Calculated properties

Formula, Symmetry, Functional, Computed band gap [eV]
cristobalite-type PNO, I212121, r2SCAN0, 7.90
dihafnium silicide, I4/mcm, DFT (PBEsol), 0.00